We ran ωB97M-V//r2SCAN+rVV10 on the reaction La* + 3 F* + 2 Ga(NMe2)3(g) → La vacancy + LaF(NMe2)2(g) + 2 GaF(NMe2)2(g) at a top La atom (originally bonded to 9 F) on LaF3(0001) (1.33 nm² cell) (remark: r2SCAN+rVV10 missed its lab check on which materials etch) and found that its overall reaction energy per atom removed is 8.19 eV.